Calculated properties

amorphous InGaZnO4 (cooled at 270 K/ps), Ga atom (neighbours O at 1.79, 1.85 and 1.88 Å; H at 1.58 Å; nearest metal Zn at 2.93 Å; 1.58 Å from the defect) at an O vacancy holding one H (charge -1; as H on metal; the missing O was bonded to 2 In and 2 Ga; nearest metals Ga at 2.1 Å, In at 2.4 Å, Ga at 2.4 Å, In at 2.8 Å and In at 3.2 Å); r²SCAN (remark: not checked against measurements; a learned potential made the glass; it may ionize in a larger cell; metals trap two of the electrons, and in HSE06 such forms are almost never as stable as charge +1; includes a lasting rearrangement of the glass; without the cell's charged background, about 0.2 eV higher per unit of positive charge; with the core hole its sign may differ); Ga 1s binding energy shift in the initial-state approximation, relative to the Ga mean in the pristine film -0.68 eV; initial-state Ga 1s core-level binding energy shift relative to the same atom in the defect-free structure -0.48 eV